Computed values

According to BEEF-vdW, a (100)-cut slab of YFe4Ge2 (about 7 Å thick, with Sn for the outermost Ge) has a net magnetic moment μ of 0.75 μB per atom.
At the HSE level, a neutral S vacancy (3-fold site) in Ta4AlS8 (I-4m2) (26-atom cell) shows a near-Fermi-level density of states (DOS, window half-width ≈ 0.4 eV) of 0.231 states/eV per atom.
At the LDA level, wolframite-type indium orthoniobate shows a computed maximum gap around the Fermi energy of 3.068 eV and a computed gap between the highest occupied and lowest unoccupied levels of 3.068 eV.
At the HSE level, the (010) facet of SnZrS3 (Pnma, no. 62) (7.4 Å film) shows a γ_surf of 0.46 J/m^2.
At the r²SCAN+rVV10 level, AlB2-type magnesium diboride (P6/mmm, no. 191) shows a near-Fermi-level density of states (DOS, window half-width ≈ 0.4 eV) of 0.213 states/eV per atom.
At the SCAN+rVV10 level, a neutral O interstitial in LiBaInCl6 (P312) (27-atom cell, from the pure elements) (remark: doubtful: it includes the strain energy of another functional's geometry) shows a formation energy E_f of 0.56 eV.
At the r²SCAN+rVV10 level, a neutral vacancy on the Mo sublattice (V_Mo) (site 3 of 3) in WMo3S6Te2 (Pm, no. 6) (24-atom cell) shows a mean outward relaxation of the nearest neighbours around the defect of 0.063 Å and a largest host-atom relaxation distance of 0.762 Å.
At the r²SCAN0 level, cubic K2LiAlH6 shows a computed maximum gap around the Fermi energy of 4.668 eV and a computed gap between the highest occupied and lowest unoccupied levels of 4.668 eV.
At the r²SCAN+rVV10 level, a nanosheet of silicon monotelluride (C2, no. 5) (3 layers) shows a computed minimum vertical band gap of 0.808 eV.
At the HSE level, vanadium incorporated on the Cu sublattice in T′-lanthanum copper oxide (1 in 5) shows a near-Fermi-level density of states (DOS, window half-width ≈ 0.4 eV) of 0.040 states/eV per atom, a spin polarization around the Fermi energy of -0.57 %, a total spin moment per cell of 1 μ_B and a max. atomic spin moment m_s of 0.740 μ_B.
According to vdW-DF-cx, neutral S on the Hg site (S_Hg) in Cd4Hg2S5Te (C222, no. 21) (24-atom cell, from the pure elements) (remark: doubtful: it includes the strain energy of another functional's geometry) has a formation energy E_f of 2.10 eV.
At the HSE level, Li incorporated on the Zn sublattice (Li_Zn) in AuCu2Zn (P4/mmm, no. 123) (1 in 8) shows a near-Fermi-level density of states (DOS, window half-width ≈ 0.4 eV) of 0.237 states/eV per atom.
At the rVV10 level, Mg2Pb3S3Se2 (R3m, no. 160) shows a direction-averaged hole mass m_h (harmonic mean) of 0.245 mₑ.
At the MVS level, BiSb (R3m) shows a computed energy band gap of 0.24 eV.
According to r²SCAN, B incorporated on the N sublattice (B_N) in Nb2CN (Cmc2_1, no. 36) (1 in 8) has a cell parameter a of 5.726 Å, a b of 6.042 Å, a c of 5.234 Å, an average distance from the dopant site to its 6 nearest neighbors of 2.287 Å and a volumetric strain based on volume per atom of 1.227 %.
According to r²SCAN+SOC, LaIrPdAs2 (P4/nmm, no. 129) has a near-Fermi-level density of states (DOS, window half-width ≈ 0.4 eV) of 0.423 states/eV per atom.
According to PET-OMat-S (machine-learned potential), neutral Al on the Au site (Al_Au) (13-fold site) in SrMg2Au4Al (R-3m, no. 166) (32-atom cell, from the pure elements) has a formation energy E_f of 0.94 eV.
According to r²SCAN, ZrTiCuAu3 (Imm2) has a computed energy band gap of 0.00 eV.
At the HSE level, RbIF (I4/mmm, no. 139) (remark: doubtful: it includes the strain energy of another functional's geometry) shows a ΔH_f of -1.86 eV per atom.
According to TASK, a (110)-cut slab of TiAu2Al (about 9 Å thick) has a net magnetic moment μ of 0.38 μB per atom.
According to LDA, PtPd2Te6 (R-3, no. 148) (remark: doubtful: it includes the strain energy of another functional's geometry) has a ΔH_f of -0.32 eV per atom.
At the HSE06+D3(BJ) level, neutral Hg on the Cd site (Hg_Cd) in CdHgTe2 (P2_1/c, no. 14) (32-atom cell) shows a computed maximum gap around the Fermi energy of 1.271 eV and a computed gap between the highest occupied and lowest unoccupied levels of 1.271 eV.
According to vdW-DF2, Mg3Pb4Se7 (C2/m, no. 12) (remark: doubtful: it includes the strain energy of another functional's geometry) has a ΔH_f of -0.86 eV per atom.
According to GGA-PBEsol, Pb incorporated on the Si sublattice (Pb_Si) in NpNi2Si2 (I4/mmm, no. 139) (1 in 16) has a max. atomic spin moment m_s of 3.316 μ_B.